First-principles data

1. SrTlO6I (space group P312, trigonal): DFT-LDA (remark: doubtful) hole mass (harmonic mean over directions) 5.235 m_e
2. SbGaSO6 (space group P312, trigonal): r2SCAN meta-GGA hole mass (harmonic mean over directions) 0.468 m_e
3. ordered Sn0.5Si0.5PbO4 (space group Immm, orthorhombic): r2SCAN meta-GGA hole mass (harmonic mean over directions) 1.624 m_e
4. YScIn2N4 (space group Cm, monoclinic): vdW-DF2 hole mass (harmonic mean over directions) 0.584 m_e
5. ZnZrPbO5 (space group P-1, triclinic): r2SCAN meta-GGA (remark: doubtful) hole mass (harmonic mean over directions) 2.339 m_e
6. Ca3AlO4F (space group I4/mcm): r2SCAN meta-GGA hole mass (harmonic mean over directions) 1.836 m_e
7. NaCa4B3N6 (space group Im-3m, cubic): r2SCAN meta-GGA hole mass (harmonic mean over directions) 0.800 m_e
8. BaCa4Te5 (space group C2/m): r2SCAN meta-GGA hole mass (harmonic mean over directions) 0.369 m_e, shear modulus (Hill average) 23.49 GPa, Young's modulus (Hill average) 58.22 GPa, Poisson's ratio (Hill average) 0.239, longitudinal speed of sound in a polycrystal 3.914 km/s
9. Na2TlPO4 (space group I-42m, tetragonal): DFT (PBEsol) (remark: doubtful) hole mass (harmonic mean over directions) 0.868 m_e
10. SrYCuSe3 (space group Cmcm, orthorhombic): r2SCAN meta-GGA hole mass (harmonic mean over directions) 0.528 m_e
11. ordered CdS0.75Te0.25 (space group P3m1, trigonal): r2SCAN meta-GGA hole mass (harmonic mean over directions) 0.271 m_e
12. HgZn2SeTe2 (space group Imm2, orthorhombic): rSCAN hole mass (harmonic mean over directions) 0.152 m_e
13. Cs2KLa3Te6 (space group C2/m, monoclinic): r²SCAN+D3(BJ) hole mass (harmonic mean over directions) 0.522 m_e
14. CsScO2 (space group P63/mmc): r²SCAN+SOC hole mass (harmonic mean over directions) 1.036 m_e
15. Hg3As2Br2 (space group P-1): r²SCAN+D3(BJ) hole mass (harmonic mean over directions) 0.277 m_e, highest zone-centre vibration of the computed cell 244.6 cm⁻¹
16. CsLi2Sb (space group Amm2, orthorhombic): r2SCAN meta-GGA (remark: doubtful) hole mass (harmonic mean over directions) 0.409 m_e